| Formula | Symmetry | System | Functional | Result |
|---|---|---|---|---|
| gaseous Ti(OH)3 | - | - | PBE0-D3(BJ) | Ti-O bond distance, center to ligand 1.805 Å; intrinsic atomic orbital (IAO) charge of the central Ti atom 1.33 e; Bader partial charge on the Ti centre 1.96 e |
| first TS in the Ti-O bond-breaking reaction of HF₂⁻(aq) with the TiO₂ model cluster Ti(OH)₂F-OTi(OH)₃ | - | 3 further explicit waters, etchant at 1 mol/L, a path on which the metal first binds the new group; at this point: Ti-F forms and H transfer | B3LYP-D4/C-PCM | Ti–O(leaving group) distance 1.802 Å; imag. freq. (abs. value) 89 1/cm; length of the partially formed Ti-F bond 2.907 Å; bond angle between the attacking and departing groups 79 degrees |
| second intermediate in the aqueous cleavage of the Ti-O bond of Ti(OH)3-OTi(OH)3 (a cluster model of TiO2) by HF2⁻ with NH4⁺ | - | 3 further explicit waters, etchant at 1 mol/L, its parts already together, a path on which the metal first binds the new group; at this point: with the bond whole and a new group other than water on the metal | B3LYP-D4/C-PCM | Ti–O(leaving group) distance 1.944 Å |
| gaseous Ti(OEt)2 | - | name: diethoxotitanium | ωB97X-D3(BJ) | distance from the titanium centre to a ligand oxygen atom 1.821 Å; oxygen–titanium–oxygen angle 166 degrees |
| gaseous TiOI2⁺ | - | doublet, rearranged, cation of: diiodooxotitanium | ωB97X-D3(BJ) | Ti–O interatomic distance 1.552 Å; shortest d(Ti–I) 2.588 Å |
| gaseous TiOF2⁺ | - | doublet, cation of: difluorooxotitanium | ωB97X-D3(BJ) | Ti–O interatomic distance 1.769 Å; distance from the titanium centre to a ligand fluorine atom 1.696 Å; fluorine–titanium–fluorine angle 120 degrees; F-Ti-O bond angle 112 degrees |
| Al | Fm3̄m, cubic | Ti_Al + O_i defect complex, 108-site supercell | r2SCAN meta-GGA | d(Ti–O) in the lowest-energy structure found 4.33 Å |